First-principles data

r2SCAN+rVV10 predicts that the band of the bend of CH bonded to two C, Pt and Ru (the 8th highest in wavenumber of 8 such; 2 modes per cell) at the reacting site after the step Pt(MeCp)Me3 → C9H15Pt* + H* (Pt(MeCp)Me3 dissociates at a C-H bond of the ring's methyl) on clean Ru(0001) (1.0 nm² cell) (remark: such values missed their lab check in r2SCAN+rVV10; the product may have lower forms) has an ω_harm (intensity-weighted mean) of 713 1/cm and a harmonic band position after H → D exchange of 510 1/cm.

DFT-r2SCAN gives the N_O–Ga_Zr center in monoclinic ZrO2 (charge +3, at a 3-fold site of O, C1 symmetry, local vibrational mode: the highest of 2, mainly a stretch of O-N) (remark: its lab check passed, but had no case like this) a harmonic wavenumber of 1245 1/cm, a harmonic frequency ω with nitrogen-15 substituted for the defect's nitrogen-14 atom of 1222 1/cm and a ¹⁸O-labelled mode wavenumber in the harmonic approximation (label replacing one ¹⁶O at 1.30 Å from the N of the defect) of 1218 1/cm.

DFT-PBEsol gives the band of the O-H stretch of OH bonded to three Mo (one mode per cell) at the reacting site before the step OH* → O* + H* (earlier: OH is adsorbed alone) on bare Mo(110) (1.1 nm² cell) (remark: such values missed their lab check in r2SCAN+rVV10) a harmonic wavenumber of 3635 1/cm.

rev-vdW-DF2 gives the band of the O-H stretch of OH bonded to Ga and Mo (one mode per cell) at the reacting site after the step O-H* + MoO2Cl2 → O-MoO2Cl* + HCl on amorphous InGaZnO4 with 6.9 OH per nm² (1.2 nm² cell) (remark: such values missed their lab check in r2SCAN+rVV10; one small patch, and a learned potential made the glass; the product may have lower forms) a harmonic wavenumber of 3657 1/cm.

DFT-r2SCAN predicts that C on N's site next to N on O's site in Si2N2O (Cmc21) (charge +2, C1 symmetry, local vibrational mode: the highest of 2, mainly a stretch of N-C) (remark: its lab check passed, but had no case like this) has a harmonic wavenumber of 1424 1/cm, a harmonic frequency ω with nitrogen-15 substituted for the defect's nitrogen-14 atom of 1405 1/cm, an ω_harm (¹²C → ¹³C at the defect's C) of 1394 1/cm and a harmonic vibrational frequency with silicon-30 substituted for silicon-28 at a site 1.77 Å from the defect's nitrogen atom of 1423 1/cm.

HSE06 at r2SCAN's lattice predicts that the O_i–Hf_Al center in corundum (Al2O3) (charge +2, C1 symmetry, local vibrational mode: the only one, mainly a stretch of O-O) (remark: its lab check passed, but had no case like this) has a harmonic wavenumber of 1159 1/cm.

r2SCAN+rVV10 gives the band of the symmetric W-C stretch of C bonded to O and three W (mixed with the skeletal bend at C bonded to O and three W; one mode per cell) at the reacting site after the step Ru(dmbd)(CO)3 → Ru(dmbd)(CO)2* + CO* (dmbd = 2,3-dimethylbutadiene) on clean W(110) (1.1 nm² cell) (remark: such values missed their lab check in r2SCAN+rVV10; the product may have lower forms) a harmonic wavenumber of 538 1/cm and a harmonic band position after H → D exchange of 537 1/cm.

DFT-r2SCAN predicts that the B_Ga–B_Ga center in GaN (charge +1, C1 symmetry, local vibrational mode: the 10th highest of 13 found about its light atoms, in a phonon gap) (remark: its lab check passed, but had no case like this; further local modes may be missing) has a harmonic wavenumber of 421 1/cm and an ω_harm (¹¹B → ¹⁰B at both defect B atoms) of 425 1/cm.

PBEsol at r2SCAN's lattice gives the Va_Sb–Si_Sb center in GaSb (charge +2, Cs symmetry, local vibrational mode: the 3rd highest of 3, mainly a stretch of Ga-Si) an ω_harm (64-site cell, 1 k-point) of 311 1/cm.

RPBE predicts that the Sn_Ge–C_Ge center in Ge (at the measured lattice, charge 0, C3v symmetry, local vibrational mode: the highest of 2, 2-fold degenerate) has an ω_harm (64-site cell, 1 k-point) of 544 1/cm.

PBEsol at r2SCAN's lattice gives the point defect Si_Y in cubic Y2O3 (charge +2, C1 but nearly C2 symmetry, local vibrational mode: the 2nd highest of 4) (remark: its lab check passed, but had no case like this) a harmonic wavenumber of 745 1/cm.

DFT-r2SCAN gives B on Si's site next to B on Si's site in 4H-SiC (P63mc) (4H polytype, charge 0, C1 symmetry, local vibrational mode: the highest of 4, mainly a stretch of C-B) (remark: may lie within the host's longitudinal optical band) a harmonic wavenumber of 970 1/cm and an ω_harm (¹¹B → ¹⁰B at both defect B atoms) of 991 1/cm.

RPBE at r2SCAN's lattice gives the O_i–Si_Hf center in polar orthorhombic HfO2 (Pca21, no. 29) (charge +2, at a 3-fold site of O, C1 symmetry, local vibrational mode: the 3rd highest of 4) (remark: its lab check passed, but had no case like this) a harmonic wavenumber of 848 1/cm.

HSE06 at r2SCAN's lattice predicts that the point defect P_S in zincblende ZnS (charge +3, C1 symmetry, local vibrational mode: the 2nd highest of 4 found about its light atoms, mainly a stretch of S-P) (remark: the defect has a further local mode, which wasn't calculated; the cell may be too small) has an ω_harm (64-site cell, 1 k-point) of 437 1/cm.

r2SCAN+rVV10 gives a gain peak (mostly the O-H stretch of hydrogen-bonded OH bonded to Si; the higher in wavenumber of 2 such) in the infrared difference spectrum (after less before, reacting groups only, field normal to the surface, 20 cm-1 line width) of the step Sn-O-H* + HfCl4 → Sn-O-HfCl3* + HCl (earlier: SnCl4 binds at O-H and loses Cl as HCl, then H2O replaces the grafted group's Cl with OH, releasing HCl (three times)) on (101) surface of α-cristobalite SiO2 with 4.9 Q³ silanols/nm² (1.6 nm² cell) (remark: such values missed their lab check in r2SCAN+rVV10; the product may have lower forms) a harmonic wavenumber of 3672 1/cm.

DFT-PBEsol predicts that the band of the bend of SiH bonded to three Si (the higher in wavenumber of 2 such; one mode per cell) beside the reacting site before the step SiH3CH3(g) → SiH2CH3* + H* (at two bonded surface atoms (bare Si and bare Si)) on otherwise H-covered Si(110) (1.3 nm² cell) has a harmonic wavenumber of 610 1/cm.

DFT-r2SCAN gives the O_P–Be_In center in InP (charge +2, Cs symmetry, further mode above the host's phonon bands: the 4th highest of 4, largest on a P with 4 In as neighbours) a harmonic wavenumber of 353 1/cm.

rev-vdW-DF2 gives the band of the O-H stretch of hydrogen-bonded OH bonded to Si (one mode per cell) at the reacting site after the step O-H* + HfCl4 → O-HfCl3* + HCl on β-Si3N4(0001) covered with OH (6.0 nm⁻²) and NH (6.0 nm⁻²) (1.5 nm² cell) (remark: such values missed their lab check in r2SCAN+rVV10; the product may have lower forms) a harmonic wavenumber of 3508 1/cm.

r2SCAN+rVV10 predicts that the band of the rock of CH3 bonded to N (the 2nd highest in wavenumber of 3 such; one mode per cell) at the reacting site after the step SiMe3(NMe2) → SiMe3* + NMe2* on clean β-Ga2O3(010) slab (1.4 nm² cell) (remark: such values missed their lab check in r2SCAN+rVV10; the product may have lower forms) has a harmonic wavenumber of 1190 1/cm and a harmonic band position after H → D exchange of 968 1/cm.

r2SCAN+rVV10 gives the band of the rock of CH3 bonded to C (the 3rd highest in wavenumber of 3 such; 4 modes per cell) at the reacting site after the step ZnEt2 → ZnEt* + Et* on bare Ir(111) (1.0 nm² cell) (remark: such values missed their lab check in r2SCAN+rVV10; noisy force constants; the product may have lower forms) an ω_harm (intensity-weighted mean) of 940 1/cm and a harmonic band position after H → D exchange of 696 1/cm.

DFT-PBEsol predicts that the band of the O-H stretch of hydrogen-bonded OH bonded to three In (one mode per cell) at the reacting site after the step O-H* + HfCl4 → O-HfCl3* + HCl on In2O3(111) (bixbyite, hydroxylated, 3.4 bridging OH/nm²) (1.8 nm² cell) (remark: such values missed their lab check in r2SCAN+rVV10; the product may have lower forms) has a harmonic wavenumber of 3307 1/cm.

DFT-HSE06 gives the O_S–Nb_Mo center in 2H-MoS2 (2H polytype, at the measured lattice, charge -1, Cs symmetry, local vibrational mode: the 2nd highest of 4) (remark: may lie within the host's longitudinal optical band) a harmonic wavenumber of 499 1/cm.

DFT-PBEsol predicts that Mo on W's site next to P on Se's site in 2H-WSe2 (P63/mmc) (2H polytype, at the measured lattice, charge 0, Cs symmetry, local vibrational mode: the 3rd highest of 3, mainly a stretch of W-P) has a harmonic wavenumber of 344 1/cm.

RPBE at r2SCAN's lattice predicts that Zn on Cu's site next to interstitial H in Cu2O (Pn-3m) (charge 0, C1 but nearly Cs symmetry, local vibrational mode: the 3rd highest of 3, in a phonon gap) (remark: its lab check passed, but had no case like this; the structure may be metastable in r2SCAN; may lie within the host's longitudinal optical band) has a harmonic wavenumber of 368 1/cm.